First-principles data

Task: estimate the HSE06 with spin–orbit coupling result for the Ga0.5In0.5As/Al0.0625In0.9375P interface, strained to InP (001).
Answer: electron barrier from the first layer into the second 0.379 eV, hole barrier from the first layer into the second 0.452 eV, computed first layer's gap 0.652 eV and computed second layer's gap 1.48 eV